{"formula": "CoPdAu2In", "sg": "P3m1", "xc": "WC", "remark": "not the ground state", "magnetization M [Bohr magnetons per atom]": 0.40}